{"formula": "rhombohedral RbCd4P2Sb", "sg": "R-3m, rhombohedral", "xc": "HSE06", "calculated band-gap energy [eV]": 0.3}
{"formula": "B4P3As", "sg": "P3m1", "case": "+3.6% shear strain between [11-20] and [1-100]", "xc": "PBEsol", "remark": "without LO-TO splitting", "highest phonon wavenumber at q = 0 (without LO–TO splitting) [1/cm]": 791}
{"formula": "tetragonal carbon tetraiodide", "sg": "I-42m, tetragonal", "case": "+0.8% uniaxial strain parallel to [110]", "xc": "B3LYP", "calculated E_g^dir [eV]": 2.370}
{"formula": "corundum-type Mg4Ta2O9", "sg": "P-3c1", "case": "+1.5% biaxial strain in the (0001) plane, other dimensions held", "xc": "PBEsol", "effective mass of electrons [m₀]": 0.98}